First-principles data

MS2 gives TiSiO4 [P-4m2] (at 5 GPa) a calculated smallest valence-to-conduction band gap at the same k-point of 3.676 eV.